Sr2AlBiO6 in I4/m, (100) surface, 5.6 Å film | DFT-HSE06 | nearest-neighbor distance averaged over all atoms 1.983 Å | slab thickness between the outermost nuclei 5.121 Å | shortest interatomic distance 1.727 Å
beta-tellurium monoiodide, Sb_Te (5-fold site), 1 in 12 | HSE06+D3(BJ) | computed largest gap near EF 0.797 eV | computed occupied-unoccupied gap 0.797 eV | net μ_spin per cell 1 μB | largest local magnetic moment (spin contribution) 0.394 μB; vs measured: undoped TeI (β, C2/m): band gap = 0.78 eV (single crystal, thermal gap from conductivity, electrical conductivity vs temperature)
LaNiAuSn2 in Cmme, #67, Sb_Sn (5-fold site), 1 in 12 | PET-MAD-S 1.6 (machine-learned potential) | ΔE_sub -0.25 eV
CsLaTe2(11-20) surface in R-3m, #166, 11.7 Å film | DFT-r2SCAN | computed VBM–CBM gap 1.73 eV
ordered W0.5Mo0.5Pd2(110) surface in P4/mmm, #123, 7.7 Å film | DFT-r2SCAN | nearest-neighbor distance averaged over all atoms 2.634 Å | slab thickness between the outermost nuclei 5.923 Å | shortest interatomic distance 2.554 Å
ZrCu6Ga6 in Immm | DFT-PBEsol | bulk modulus K 134 GPa
Ni2Al5(001) surface in C2/c, #15, 6.6 Å film | DFT-HSE06 | computed VBM–CBM gap 0.00 eV
Co8Al3Si5 in P1 | DFT-HSE06 | magnetization M 0.31 μB per atom
In4Al3As6Sb in Cm, #8, Pb_In (site 1 of 4), 1 in 12 | HISS (remark: doubtful) | net μ_spin per cell 0.500 μB | largest local magnetic moment (spin contribution) 0.072 μB
MnAlF5 in Cmcm, #63, Cu_Mn, 1 in 6 | r2SCAN+rVV10 (remark: doubtful: the moment doesn't fit the electron count, so bands are partly filled on this k-mesh) | computed largest gap near EF 3.660 eV | computed occupied-unoccupied gap 0.000 eV
Cu2In(001) surface in Cmcm, #63, 8.5 Å film | DFT-HSE06 | electronic DOS in a window of about ±0.2 eV centered on the Fermi energy 0.326 states/eV per atom
scheelite-type strontium molybdate in I41/a, #88, K_Sr, 1 in 8 | r2SCAN+D3(BJ) | computed largest gap near EF 4.096 eV | computed occupied-unoccupied gap 0.000 eV
ordered TiVGe0.5Si0.5 in P4mm, #99, Hf_V, 1 in 8 | DFT (LDA) | electronic DOS in a window of about ±0.4 eV centered on the Fermi energy 0.653 states/eV per atom
cobalt (Co) in P6/mmm, #191, (0001) surface, 4.0 Å film | PBEsol+SOC | electronic DOS in a window of about ±0.2 eV centered on the Fermi energy 1.406 states/eV per atom | largest local magnetic moment (spin contribution) 1.821 μB | maximum absolute local orbital moment 0.111 μB
barium nickelate (BaNiO3) in P63mc, #186 | BLYP | computed largest gap near EF 1.157 eV | computed occupied-unoccupied gap 1.157 eV
Y6GaTe5 in C2/m, #12, v_Y× (site 1 of 2), 36-atom cell | DFT-r2SCAN | electronic DOS in a window of about ±0.4 eV centered on the Fermi energy 0.361 states/eV per atom
NbNiSi2 in P4/nmm, #129, v_Si× (8-fold site), 32-atom cell | OFR2 | electronic DOS in a window of about ±0.4 eV centered on the Fermi energy 0.587 states/eV per atom | spin polarisation near the Fermi level -3.48 % | largest local magnetic moment (spin contribution) 0.337 μB
Hf2NbAl in Cmcm, #63 | DFT-HSE06 (remark: doubtful: it includes the strain energy of another functional's geometry) | ΔHf -0.23 eV/atom
Sc4As2PSe in P4/mmm, #123 | DFT (LDA) | ΔHf -1.60 eV/atom
wolframite-type gallium tantalate, Ag_Ga, 1 in 4 | DFT-HSE06 | ΔE_sub 6.65 eV
CuInSn(11-20) surface in R-3m, #166, 8.9 Å film | DFT-PBEsol | electronic DOS in a window of about ±0.2 eV centered on the Fermi energy 0.348 states/eV per atom
Ca4MgTe5(11-20) surface in R-3m, #166, 8.8 Å film | DFT (LDA) (remark: doubtful: it includes the strain energy of another functional's geometry) | surface energy 0.69 J/m²
Ti3Ir2Ge3(10-10) surface in P-62m, #189, 6.1 Å film | r2SCAN+SOC | electronic DOS in a window of about ±0.2 eV centered on the Fermi energy 0.759 states/eV per atom
MgAu6Zn5(001) surface in Immm, #71, 19.7 Å film | BEEF-vdW (remark: doubtful: it includes the strain energy of another functional's geometry) | surface energy 0.68 J/m²
CaGa2Al2(100) surface in P4/nmm, #129, 4.3 Å film | DFT-r2SCAN | vacuum work function 3.97 eV
MgLaSn in I4/mmm, #139 | PET-OMat-S (machine-learned potential) | arithmetic mean of the Voigt and Reuss shear moduli 32.56 GPa | isotropic Young's modulus in the Voigt–Reuss–Hill (VRH) scheme 80.14 GPa | elastic stiffness constant C11 88.18 GPa | elastic stiffness constant C12 46.74 GPa | elastic stiffness constant C13 18.99 GPa | elastic stiffness constant C33 101.3 GPa
Ti3Ir(010) surface in Immm, #71, 8.8 Å film | DFT-HSE06 | vacuum work function 4.52 eV
Ca6Pd5Ag in Cmmm, #65 | DFT-PBEsol | lowest zone-centre optic mode frequency (negative when imaginary) 29.33 1/cm
chalcopyrite-type zinc germanium phosphide | MACE-MPA-0 (machine-learned potential) | arithmetic mean of the Voigt and Reuss shear moduli 33.74 GPa | isotropic Young's modulus in the Voigt–Reuss–Hill (VRH) scheme 88.00 GPa | elastic stiffness constant C11 108.8 GPa | elastic stiffness constant C12 57.94 GPa | elastic stiffness constant C13 60.79 GPa | elastic stiffness constant C33 98.14 GPa
Ta3W2Fe in P4/mmm, #123, v_Fe×, 24-atom cell, from the pure elements | DFT-PBEsol | defect formation energy 2.34 eV
DyAl3, film, in (111) orientation,, about 7 Å thick, with Sc for the outermost Dy | DFT-PBEsol (remark: doubtful) | spin polarisation near the Fermi level -45.92 %
Sc9ZrIn2 in P4/mmm, #123, Hf_Sc (site 1 of 4), 1 in 18 | PBEsol+SOC | ΔE_sub 0.00 eV